Formula	Space group	Case	Method	Remark	Result
trigonal ordered In0.5Ga0.5S0.5Te0.25Se0.25	P31m	neutral tellurium-on-indium antisite defect (TeIn) (next to 1 In, 2 Se and 1 Te), calculated in a cell of 24 atoms	PBE+D3(BJ)	doubtful	net spin moment of the cell 0.035 μB; largest spin moment on one atom 0.006 μB
monoclinic ordered Ge1.5Si1.5N4	Pm	substitutional aluminum impurity at the silicon site (AlSi) (site 1 of 3), 1 out of 6	DFT-PBE	doubtful	net spin moment of the cell 0.079 μB; largest spin moment on one atom 0.158 μB
trigonal Al2NP	P3m1	neutral aluminum monovacancy (VAl) (4-fold site), calculated in a cell of 36 atoms	DFT-PBE	doubtful: the moment doesn't fit the electron count, so bands are partly filled on this k-mesh	net spin moment of the cell 0.842 μB; largest spin moment on one atom 0.096 μB
willemite-II silicon nitride	I-43d	substitutional bismuth impurity at the silicon site (BiSi), 1 out of 12	DFT-r2SCAN	-	net spin moment of the cell 0.999 μB; largest spin moment on one atom 0.154 μB
trigonal Cd3S2Se	P3m1	substitutional manganese impurity at the cadmium site (MnCd) (site 5 of 6), 1 out of 18	DFT-PBE	doubtful	net spin moment of the cell 5 μB
fergusonite lanthanum niobate	C2/c	neutral interstitial copper (Cu_{i}), calculated in a cell of 24 atoms	DFT-PBEsol	doubtful	net spin moment of the cell 0.001 μB; largest spin moment on one atom 0.000 μB
monoclinic ordered MgGe0.5Si0.5N2	Pc	substitutional indium impurity at the germanium site (InGe), 1 out of 4	PBE+D3	-	net spin moment of the cell 1 μB; largest spin moment on one atom 0.152 μB
Mg2Cd4S5Se	P3m1	Au substituting for Mg (next to 1 S and 3 Se), 1 in 6	DFT-PBE	doubtful: the moment doesn't fit the electron count, so bands are partly filled on this k-mesh	net spin moment of the cell 0.556 μB; largest spin moment on one atom 0.133 μB
tetragonal MnZnS2	P4/mmm	substitutional copper impurity at the manganese site (CuMn), 1 out of 8	DFT-HSE06	-	net spin moment of the cell 33.93 μB; largest spin moment on one atom 4.281 μB
O1-nickel dioxide	P-3m1	substitutional copper impurity at the nickel site (CuNi), (0001)-oriented, in-plane biaxial strain of -0.5%, 1 of 9 sites doped	PBE+D3(BJ)	-	net spin moment of the cell 0.999 μB; largest spin moment on one atom 0.368 μB
rhombohedral ordered Mg0.5Cd0.5SnO3	R3	substitutional indium impurity at the tin site (InSn) (site 1 of 2), 1 out of 8	vdW-DF-cx	-	net spin moment of the cell 0.987 μB; largest spin moment on one atom 0.099 μB
monoclinic Ba2H6CoO6	P2_1/c	neutral hydrogen monovacancy (VH) (site 1 of 3), calculated in a cell of 30 atoms	DFT-PBE	-	net spin moment of the cell 5 μB; largest spin moment on one atom 2.450 μB
trigonal ordered MoS1.25Te0.75	P3m1	substitutional vanadium impurity at the molybdenum site (site 4 of 4), 1 out of 16	DFT-r2SCAN	doubtful: the moment doesn't fit the electron count, so bands are partly filled on this k-mesh	net spin moment of the cell 0.732 μB; largest spin moment on one atom 0.824 μB
orthorhombic SnHfO4	Cmmm	neutral hafnium monovacancy (VHf), calculated in a cell of 24 atoms	DFT (LDA)	doubtful: the moment doesn't fit the electron count, so bands are partly filled on this k-mesh	net spin moment of the cell 3.759 μB; largest spin moment on one atom 0.681 μB
Sb2Te3	-	As substituting for Te (6-fold site) in a sheet, under -2% of biaxial strain in its plane, 8.33% As	HSE03	doubtful	net spin moment of the cell 0.500 μB; largest spin moment on one atom 0.078 μB
trigonal SnGe3Si8	P3m1	neutral interstitial lithium (Li_{i}), calculated in a cell of 36 atoms	PBE0	doubtful	net spin moment of the cell 0.500 μB; largest spin moment on one atom 0.015 μB
Li2NbSbO6	R3	neutral Nb vacancy, 40-atom cell	DFT-PBE	-	net spin moment of the cell 5.001 μB; largest spin moment on one atom 0.556 μB
trigonal ordered Sc0.25In0.5Ga0.25N	P3m1	substitutional cadmium impurity at the gallium site (CdGa), 1 out of 4	r2SCAN+rVV10	-	net spin moment of the cell 0.999 μB; largest spin moment on one atom 0.191 μB
monoclinic Mg5ZnO6	C2/m	neutral magnesium monovacancy (VMg) (site 3 of 3), calculated in a cell of 24 atoms	DFT-PBEsol	-	net spin moment of the cell 2 μB; largest spin moment on one atom 0.220 μB
trigonal ordered InTe0.25Se0.25S0.5	P3m1	substitutional bismuth impurity at the tellurium site (BiTe), 1 out of 4	DFT (LDA)	doubtful: the moment doesn't fit the electron count, so bands are partly filled on this k-mesh	net spin moment of the cell 0.667 μB; largest spin moment on one atom 0.334 μB
Mg2ZrO4	I-42d	N substituting for O, 3.12% N	DFT-r2SCAN	-	net spin moment of the cell 1 μB; largest spin moment on one atom 0.640 μB
zinc-blende GaN	F-43m	Fe substituting for Ga, 1 in 16	DFT-r2SCAN	-	net spin moment of the cell 5 μB; largest spin moment on one atom 3.595 μB
cubic Ge3N4 (germanium nitride)	I-43d	neutral interstitial fluorine (F_{i}), calculated in a cell of 28 atoms	DFT (LDA)	-	net spin moment of the cell 1 μB; largest spin moment on one atom 0.087 μB
tetragonal NiCu	P4/nmm	neutral nickel monovacancy (VNi), calculated in a cell of 32 atoms	DFT-PBEsol	doubtful	net spin moment of the cell 5.878 μB